Calculated properties

## rutile-type TiO2 with 1 Sn substituted for Ti per 8 formula units, monodomain C2/m phase under (001) epitaxial strain of -2%, referred to ideal rutile axes a ≤ b, fixed-strain response at 0 K
PBEsol results
remark: the same calculation in r2SCAN+rVV10 missed its lab check; a very soft mode makes the permittivity uncertain normal to the film; functionals disagree over twofold along one direction; functionals give different space groups; undoped rutile TiO2 comes out much too soft
average static dielectric constant: 357
static εr perpendicular to the film surface: 390
static relative permittivity along the a axis: 341
zero-frequency dielectric constant for E ∥ b: 341
static permittivity εc: 390

## Mg- and Ta-codoped o-HfO2 (Pca2₁), Mg at 6.25% and Ta at 12.5% of the cation sublattice, zero stress, one Hf26Ta4Mg2O64 special quasirandom structure (SQS)
LDA results
mean static k value at fixed strain: 22.1
κ along the long axis a (static, fixed strain): 19.8
static dielectric constant along b at fixed strain: 24.5
static relative permittivity εr along the polar c-axis at constant strain: 22.1

## tetragonal P42/nmc phase of Hf0.25Zr0.75O2 with 4.69% of the O sublattice left vacant without charge compensation, zero stress, one Zr24Hf8O61 special quasirandom structure (SQS)
r2SCAN+rVV10 results
remark: this method missed its lab check
mean static k value at fixed strain: 53.2
ε_min^S (static, smallest principal value): 18.6
intermediate principal component of the static permittivity tensor (clamped): 69.3
ε_max^S (static, largest principal value): 71.8

## polar orthorhombic (Pca21) Hf0.5Zr0.5O2 with Cd on 3.12% of the cation sites and compensating vacancies on 1.56% of the O sites, stress-free, one quasi-random Zr16Hf15CdO63 cell
LDA results
mean static k value at fixed strain: 22.8
κ along the long axis a (static, fixed strain): 20.2
static dielectric constant along b at fixed strain: 24.5
static relative permittivity εr along the polar c-axis at constant strain: 23.8

## tetragonal (P42/nmc) HfO2 with Si on 3.12% of the cation sites and uncompensated vacancies on 1.56% of the O sites, stress-free, one quasi-random Hf31SiO63 cell
LDA results
remark: the same calculation in r2SCAN+rVV10 missed its lab check; the cell is held, and may deform if free; linear only in small fields; functionals disagree widely
mean static k value at fixed strain: 42.0
ε_min^S (static, smallest principal value): 21.3
intermediate principal component of the static permittivity tensor (clamped): 50.1
ε_max^S (static, largest principal value): 54.6

## rutile-type TiO2 with 2 Hf substituted for Ti per 8 formula units, one quasi-random cell, stress-free, space group P1, the ideal rutile cell's axes a ≤ b, single domain at 0 K and fixed strain
LDA results
remark: the same calculation in r2SCAN+rVV10 missed its lab check; the cell is polar, so this may be a frozen ferroelectric's response; undoped rutile TiO2 comes out much too soft
average static dielectric constant: 157
static relative permittivity along the a axis: 174
zero-frequency dielectric constant for E ∥ b: 195
static permittivity εc: 103

## ZrO2:B (12.5 cat%) in the monoclinic P21/c phase with compensating V_O on 3.12% of sites, zero stress, one Zr28B4O62 special quasirandom structure (SQS)
HSE06 results
mean static k value at fixed strain: 17.3
ε_min^S (static, smallest principal value): 15.2
intermediate principal component of the static permittivity tensor (clamped): 17.7
ε_max^S (static, largest principal value): 18.9

## monoclinic HfO2 (P21/c), pinned to the (001) surface mesh of the polar phase at +3% biaxial strain, own lowest-energy film orientation
PBEsol results
remark: not checked against measurements
mean static k value at fixed strain: 18.6
static permittivity normal to the film at fixed strain, with its long axis in the film's plane and its twofold axis in the film's plane: 20.8
mean optical dielectric constant: 4.93
ε_min^S (static, smallest principal value): 15.8
intermediate principal component of the static permittivity tensor (clamped): 19.2
ε_max^S (static, largest principal value): 20.9

## 6.25 cat.% Al-doped ZrO2 in the m-phase (P21/c) with 1.56% of its O sites vacant for charge balance and the dopants progressively filling adjoining cation layers perpendicular to the b direction of the ferroelectric cell, relaxed lattice, Zr30Al2O63 simulation cell
r2SCAN+rVV10 results
mean static k value at fixed strain: 19.7
ε_min^S (static, smallest principal value): 17.0
intermediate principal component of the static permittivity tensor (clamped): 20.1
ε_max^S (static, largest principal value): 21.8

## monoclinic (P21/c) Hf0.5Zr0.5O2 with Si on 6.25% of the cation sites and uncompensated vacancies on 3.12% of the O sites, stress-free, one quasi-random Hf15Zr15Si2O62 cell
HSE06 results
remark: not checked against measurements
mean static k value at fixed strain: 19.0
mean optical dielectric constant: 4.61
ε_min^S (static, smallest principal value): 16.1
intermediate principal component of the static permittivity tensor (clamped): 19.5
ε_max^S (static, largest principal value): 21.3

## polar orthorhombic (Pca21) HfO2 with N on 6.25% of the anion sites and compensating vacancies on 3.12% of the O sites, stress-free, Hf32O58N4 cell
r²SCAN results
mean static k value at fixed strain: 24.5
κ along the long axis a (static, fixed strain): 20.4
static dielectric constant along b at fixed strain: 25.4
static relative permittivity εr along the polar c-axis at constant strain: 27.6

## Be/F co-substituted anatase TiO2 with 1 Be on the Ti sublattice and 2 F on the O sublattice per 16 f.u., lowest-energy arrangement identified, zero stress, space group P1, ideal anatase setting with a ≤ b, monodomain, clamped (constant-strain) response at 0 K
PBEsol results
remark: the same calculation in r2SCAN+rVV10 missed its lab check; the cell is polar, so this may be a frozen ferroelectric's response
average static dielectric constant: 46.8
static relative permittivity along the a axis: 53.6
zero-frequency dielectric constant for E ∥ b: 60.8
static permittivity εc: 26.1

## monoclinic (P21/c) Hf0.5Zr0.5O2 with La on 6.25% of the cation sites, Al on 6.25% of the cation sites and compensating vacancies on 3.12% of the O sites, stress-free, one quasi-random Hf14Zr14La2Al2O62 cell
r2SCAN+rVV10 results
mean static k value at fixed strain: 20.2
ε_min^S (static, smallest principal value): 17.3
intermediate principal component of the static permittivity tensor (clamped): 20.2
ε_max^S (static, largest principal value): 23.1

## O-deficient orthorhombic Pca2_1 Hf0.5Zr0.5O2 with uncompensated vacancies on 1.56% of the O sites, film orientation (001), +2% biaxial strain, Hf16Zr16O63 simulation cell, one quasi-random structure
r²SCAN results
remark: not checked against measurements
mean static k value at fixed strain: 26.2
static relative permittivity εr along the film normal at constant strain: 26.9
mean optical dielectric constant: 5.06
κ along the long axis a (static, fixed strain): 21.8
static dielectric constant along b at fixed strain: 30.0
static relative permittivity εr along the polar c-axis at constant strain: 26.9

## SrTiO3 perovskite, (110) film at 0% biaxial strain, space group Cm, pseudocubic axes a ≤ b, single domain at 0 K and fixed strain
LDA results
remark: the same calculation in r2SCAN+rVV10 missed its lab check; a very soft mode makes the permittivity uncertain normal to the film; functionals disagree over twofold along one direction; functionals disagree on how polar it is; the cell is polar, so this may be a frozen ferroelectric's response; its symmetry isn't settled; omits the quantum motion that keeps real SrTiO3 non-polar
average static dielectric constant: 4270
static εr perpendicular to the film surface: 890
static relative permittivity along the a axis: 740
zero-frequency dielectric constant for E ∥ b: 650
static permittivity εc: 11420

## ZrO2:Ga (6.25 cat%) in the monoclinic P21/c phase with compensating V_O on 1.56% of sites, -2% biaxial strain relative to the polar phase's (001) plane, lowest-energy orientation for this phase, one Zr30Ga2O63 SQS cell
r2SCAN+rVV10 results
remark: not checked against measurements
mean static k value at fixed strain: 19.0
static relative permittivity perpendicular to the film plane, strain held fixed, long axis along the normal and twofold axis lying in the plane: 16.4
mean optical dielectric constant: 4.85
ε_min^S (static, smallest principal value): 16.0
intermediate principal component of the static permittivity tensor (clamped): 20.0
ε_max^S (static, largest principal value): 21.0